DFT results

Compound, Symmetry, System, Functional, Mean atomic volume [Å3/atom]
intermetallic YCu2Al3, No. 191, -, AM05, 16.3
intermetallic NbW, No. 65, -, PBEsol, 16.4
Ag3Si2 (silver silicide), No. 166, -, PBEsol, 15.9
ordered Mg0.2Cd0.4Hg0.4S, No. 44, -, LDA, 24.1
AgAu5TaNbS8, No. 115, -, r²SCAN, 26.3
ordered WOI3.5Br0.5, No. 1, -, LDA, 28.3
PbMnBr2I2, C2/m, -, MACE-MPA-0+D3(BJ) (machine-learned potential), 34.4
AlIn3SnO8 (aluminum indium tin oxide), No. 8, -, PBEsol, 13.6
AgTaCl6 (silver tantalum chloride), No. 148, under an applied pressure of 1.5 GPa, r²SCAN, 23.6
intermetallic TaRh, No. 63, -, PBEsol, 15.8
ordered Cd0.2Mg0.8Se0.2Te0.8, No. 139, under an applied pressure of 4 GPa, r²SCAN, 24.0
In2S2Se, No. 9, -, PBEsol, 27.0
Ca4RuIr3Ga2Si2, No. 42, -, r²SCAN, 20.5
intermetallic Ni2PtAu9, No. 12, -, PET-OMat-S (machine-learned potential), 16.6
In2SiGeO7, No. 4, -, PBEsol, 12.4
ordered GaP0.5As0.25Sb0.25, No. 156, -, AM05, 22.8